Simulation summary

At the rSCAN level, ordered GaP0.4As0.6 [Imm2, #44] (remark: doubtful: it includes the strain energy of another functional's geometry) shows a heat of formation of -0.5 eV atom⁻¹.